B3LYP-D4/C-PCM predicts that the fourth transition state in the aqueous cleavage of the Si-N bond of Si(NH2)2(OH)-N(SiH3)2 (a cluster model of silicon nitride) by HF with H3PO4 (3 further explicit waters, etchant at 1 mol/L, its parts already together, associative path; at this point: Si-O breaks) has a Si–N_LG distance (LG: leaving group) of 1.731 Å and an abs(ν_imag) of 40 cm^-1.
B3LYP-D4/C-PCM predicts that the fourth transition state in the aqueous cleavage of the Si-N bond of SiF3-N(SiH3)2 (a cluster model of silicon nitride) by H2O2 (keeping its O-O bond) (3 further explicit waters, etchant at 1 mol/L, associative path; at this point: Si-O forms) has a Si–N_LG distance (LG: leaving group) of 1.959 Å, an abs(ν_imag) of 69 cm^-1, a Si···O distance for the bond being formed of 2.576 Å and an angle between the forming bond and the leaving-group bond of 86 °.
ωB97X-D3(BJ) predicts that the product complex of the gas-phase ligand exchange Ti(N(CH3)2)2Cl2 + Si2H6 → TiH(N(CH3)2)Cl2 + CH3N(CH3)SiH2SiH3 (in the singlet electronic state) has a silicon–nitrogen distance for the bond that the reaction forms of 1.79 Å and a Mayer bond index of the Si-N bond that the reaction creates of 0.88.
B3LYP-D4/C-PCM predicts that the third intermediate in the aqueous cleavage of the Si-N bond of SiF3-N(SiH3)2 (a cluster model of silicon nitride) by water (4 further explicit waters, in pure water, associative path; at this point: adduct) has a Si–N_LG distance (LG: leaving group) of 1.990 Å, a length of the new Si-O bond of 1.640 Å and an angle between the newly formed bond and the leaving-group bond of 88 °.
B3LYP-D4/C-PCM gives the third intermediate in the aqueous cleavage of the Si-N bond of Si(NH2)2(OH)-N(SiH3)2 (a cluster model of silicon nitride) by F⁻ with NH4⁺ (3 further explicit waters, etchant at 1 mol/L, its parts already together, associative path; at this point: adduct) a Si–N_LG distance (LG: leaving group) of 1.823 Å, a length of the new Si-F bond of 1.769 Å and an angle between the newly formed bond and the leaving-group bond of 179 °.
B3LYP-D4/C-PCM predicts that the sixth transition state in the aqueous cleavage of the Si-N bond of Si(OSiH3)(NH2)2-NHSiH3 (a cluster model of silicon oxynitride) by water (helped by NH3) (3 further explicit waters, etchant at 1 mol/L, associative path; at this point: Si-N breaks) has a Si–N_LG distance (LG: leaving group) of 2.428 Å and an abs(ν_imag) of 132 cm^-1.
B3LYP-D4/C-PCM predicts that the first intermediate in the aqueous cleavage of the Si-N bond of Si(NH2)2(OH)-N(SiH3)2 (a cluster model of silicon nitride) by HF with H3PO4 (3 further explicit waters, etchant at 1 mol/L, its parts already together, associative path; at this point: adduct) has a Si–N_LG distance (LG: leaving group) of 1.757 Å.
B3LYP-D4/C-PCM gives the first transition state in the aqueous cleavage of the Si-N bond of SiF3-NHSi(OH)3 (a cluster model of silicon nitride) by F⁻ (3 further explicit waters, etchant at 1 mol/L, associative path; at this point: Si-F forms) a Si–N_LG distance (LG: leaving group) of 1.676 Å, an abs(ν_imag) of 85 cm^-1, a Si···F distance for the bond being formed of 2.612 Å and an angle between the forming bond and the leaving-group bond of 84 °.